Formula, Case, Theory, Remark, Result
elementary step Si₂H₆(ads) + Br(ads) → SiH₃SiH₂(ads) + HBr(ads) on Si-terminated Mo₃Si(110) at a precoverage of 7.4 Br nm⁻², 1.35 nm² cell, r2SCAN+rVV10//rev-vdW-DF2, "the same calculation in rev-vdW-DF2 missed its lab check on clean surfaces' barriers; the layer rearranges into a higher form than its reference, and a lower one may exist; an adsorbed state may be short-lived; the barrier may be too low, as DFT didn't follow the whole path", reverse Ea relative to isolated adsorbed products 1.16 eV
the reaction Al(CH3)3* → Al(CH3)2* + CH3* on Al/Ni-terminated NiAl(110) precovered with 3.0 (EtCp) per nm², 1.64 nm² cell, optB88-vdW//rev-vdW-DF2, "the same calculation in rev-vdW-DF2 missed its lab check on clean surfaces' barriers; the saddle has no imaginary mode on a rigid slab; the layer rearranges into a higher form than its reference, and a lower one may exist; the top lies below the separated reactants or products", reverse Ea relative to isolated adsorbed products -0.03 eV
reaction SiH2I2* → SiHI2* + H* on Si-terminated MnP-type RhSi(011) (axes b < a < c) precovered with 4.4 CH2CHCH2 per nm², 1.58 nm² cell, optB88-vdW//rev-vdW-DF2, "the same calculation in rev-vdW-DF2 missed its lab check on clean surfaces' barriers; the layer rearranges into a higher form than its reference, and a lower one may exist; the barrier may be too low, as DFT didn't follow the whole path", reverse Ea relative to isolated adsorbed products 1.87 eV
the reaction HCOOH* → COOH* + H* on Rh(211) precovered with 5.6 Cl per nm², 1.07 nm² cell, optB88-vdW//rev-vdW-DF2, "the same calculation in rev-vdW-DF2 missed its lab check on clean surfaces' barriers; the layer rearranges into a higher form than its reference, and a lower one may exist; the barrier may be too high, as the path starts above the reactants' lowest state", reverse Ea relative to isolated adsorbed products 0.69 eV
the reaction SiCl3* → SiCl2* + Cl* on Ni-terminated δ-Ni2Si(100) (axes b < a < c) precovered with 13.4 Si per nm², 1.05 nm² cell, rev-vdW-DF2, "this method missed its lab check on clean surfaces' barriers; the surface itself rearranges; the layer rearranges into a higher form than its reference, and a lower one may exist; the barrier may be too high, as the path starts above the reactants' lowest state; the saddle has no imaginary mode on a rigid slab", reverse Ea relative to isolated adsorbed products 1.26 eV
the reaction Rh(Cp)* → Rh(cyclo[CCHCHCHCH])* + H* on Al/Rh-terminated RhAl(110) precovered with 2.0 Al(CH3) per nm², 1.01 nm² cell, rev-vdW-DF2, this method missed its lab check on clean surfaces' barriers; an adsorbed state may be short-lived, reverse Ea relative to isolated adsorbed products 0.59 eV
reaction Si3H8* → SiH3SiHSiH3* + H* on Si-terminated PtSi(011) (axes b < a < c) precovered with 3.8 CH3 per nm², 1.58 nm² cell, RPBE//rev-vdW-DF2, -, "reverse Ea relative to isolated adsorbed products 1.53 eV; transition-state energy referenced to the vapour-phase reactant 0.67 eV; change in transition-state energy from the clean surface, with both energies relative to the gas 0.19 eV"
"elementary step SiH₂I₂* → SiH₂I* + I* on RuSi(110) (CsCl structure, Ru/Si termination) precovered with 14.4 Si nm⁻²", 0.97 nm² cell, RPBE//rev-vdW-DF2, the surface itself rearranges, reverse Ea relative to isolated adsorbed products 1.56 eV